When a 2D form of CdBrI in P3m1, no. 156 (2 ML) is calculated with PBE+D3(BJ) (remark: doubtful), the ionization energy is 6.49 eV.